First-principles data

* perovskite LuGaO3 [Pnma, no. 62]: DFT-r2SCAN a-axis electron effective mass 0.38 mₑ, effective electron mass in the c direction 0.41 mₑ, electron effective mass along b 0.44 mₑ
* Tl3Bi2PuTe6 [C2/m]: r²SCAN+rVV10 electron effective mass along b 6.8 mₑ, effective mass mn* for electrons 9° away from [101] 9.5 mₑ, effective mass mn* for electrons 12° away from [10−1] 29 mₑ
* RbCuCdF6 [Imma, no. 74]: DFT-r2SCAN electron effective mass along b 1.4 mₑ, effective electron mass in the c direction 22 mₑ, a-axis electron effective mass 30 mₑ
* Fe2O(PO4) [C2/c, no. 15]: r²SCAN+U electron effective mass along b 0.87 mₑ, a-axis electron effective mass 0.89 mₑ, effective mass of electrons along the ab-plane normal 26 mₑ
* C10H14DyN3O10 [P-1, no. 2]: r²SCAN+rVV10 electron effective mass me* (2° off the b-axis) 9.3 mₑ
* ScCrN2 [R-3m, no. 166]: DFT-r2SCAN electron mass m* in the basal (ab) plane 2.5 mₑ, effective electron mass in the c direction 1.8 mₑ
* InSn(BF4)F2 [C2, no. 5]: r²SCAN+rVV10 electron effective mass at 4° from the c axis 0.69 mₑ, electron effective mass along b 1.2 mₑ, electron eff. mass (4° off the (100) normal) 2.4 mₑ
* C14H12O8S4 [P-1, no. 2]: r²SCAN+rVV10 effective mass mn* for electrons 3° away from [110] 2.0 mₑ, effective mass mn* for electrons 13° away from [1−10] 3.6 mₑ, me* (10° from c*) 18 mₑ
* Ba3MgTiWO9 [P63mc]: DFT-r2SCAN electron mass m* in the basal (ab) plane 1.8 mₑ, effective electron mass in the c direction 1.5 mₑ
* Ag2NiInF7 [Imma]: r²SCAN+U a-axis electron effective mass 0.49 mₑ, electron effective mass along b 0.51 mₑ, effective electron mass in the c direction 0.53 mₑ
* CaCN2 [R-3m, no. 166]: DFT-r2SCAN electron mass m* in the basal (ab) plane 0.51 mₑ, effective electron mass in the c direction 0.98 mₑ
* BaAgScF6 [P-31c, no. 163]: DFT-r2SCAN electron mass m* in the basal (ab) plane 0.64 mₑ, effective electron mass in the c direction 0.71 mₑ
* Hg3USe2Cl6 [C2/m, no. 12]: r²SCAN+rVV10 electron eff. mass (2° off the (100) normal) 0.61 mₑ, electron effective mass at 2° from the c axis 1.3 mₑ, electron effective mass along b 1.7 mₑ
* Cs2TlAs [Amm2, no. 38]: r²SCAN+rVV10 electron effective mass along b 0.46 mₑ, a-axis electron effective mass 0.73 mₑ, effective electron mass in the c direction 3.7 mₑ
* Mo2Br8Cl [C2/m]: r²SCAN+U+rVV10 electron effective mass along b 5.1 mₑ, a-axis electron effective mass 28 mₑ
* ZnIn2SnSb4 [I-42m, no. 121]: r²SCAN+rVV10 electron mass m* in the basal (ab) plane 0.018 mₑ, effective electron mass in the c direction 0.019 mₑ
* Mn3O4F2 [C2/m]: r²SCAN+U electron effective mass along b 0.67 mₑ, a-axis electron effective mass 1.5 mₑ, effective electron mass in the c direction 11 mₑ
* Tl2Sn2S3 [C2/c, no. 15]: r²SCAN+rVV10 electron effective mass at 2° from the c axis 0.20 mₑ, electron eff. mass (2° off the (100) normal) 0.31 mₑ, electron effective mass along b 0.85 mₑ
* CdThTeO6 [P-31c]: DFT-r2SCAN electron mass m* in the basal (ab) plane 0.56 mₑ, effective electron mass in the c direction 0.62 mₑ
* ZrF4 [P21/c, no. 14]: DFT-r2SCAN electron effective mass along b 2.2 mₑ, electron effective mass in a direction tilted 2 degrees from the a axis 2.5 mₑ, me* (2° from c*) 5.6 mₑ
* C7H12AlBCl6N2 [P21]: r²SCAN+rVV10 electron effective mass along b 20 mₑ, a-axis electron effective mass 39 mₑ
* ZnV2Te2O10 [P-1, no. 2]: DFT-r2SCAN effective mass mn* for electrons 17° away from [1−1−1] 2.2 mₑ, effective mass mn* for electrons 17° away from [01−1] 4.7 mₑ, electron effective mass in a direction tilted 8 degrees from the a axis 14 mₑ
* Sr7Zr(BO3)6 [R-3, no. 148]: DFT-r2SCAN electron mass m* in the basal (ab) plane 2.1 mₑ, effective electron mass in the c direction 3.0 mₑ
* Al2TeO6 [P42/mnm]: DFT-r2SCAN electron mass m* in the basal (ab) plane 0.48 mₑ, effective electron mass in the c direction 0.47 mₑ
* TlRuBrCl6 [P1, no. 1]: r²SCAN+rVV10 me* along [1−10] 3.3 mₑ, effective mass mn* for electrons 22° away from [11−1] 33 mₑ
* Bi2MnCl8 [C2/m]: r²SCAN+U+rVV10 electron effective mass along b 0.42 mₑ, effective mass mn* for electrons 28° away from [101] 1.2 mₑ, effective mass mn* for electrons 21° away from [10−1] 9.1 mₑ
* C12H8CuN4O2 [P-1, no. 2]: r²SCAN+rVV10 effective mass mn* for electrons 9° away from [011] 16 mₑ
* MgScInS4 [Imma, no. 74]: DFT-r2SCAN a-axis electron effective mass 0.22 mₑ, effective electron mass in the c direction 0.26 mₑ, electron effective mass along b 0.34 mₑ
* Cs2Sr(SeO3)2 [R-3m]: DFT-r2SCAN electron mass m* in the basal (ab) plane 1.6 mₑ, effective electron mass in the c direction 4.3 mₑ
* Na2CrVSe4 [P2/m, no. 10]: DFT-r2SCAN a-axis electron effective mass 0.34 mₑ, electron effective mass along b 0.44 mₑ, effective mass of electrons along the ab-plane normal 35 mₑ
* GdCoH6 [R-3m, no. 166]: DFT-r2SCAN electron mass m* in the basal (ab) plane 0.74 mₑ, effective electron mass in the c direction 0.78 mₑ
* MnCrTeO6 [C2/c, no. 15]: r²SCAN+U me* (15° from c*) 1.2 mₑ, electron effective mass in a direction tilted 15 degrees from the a axis 1.4 mₑ, electron effective mass along b 12 mₑ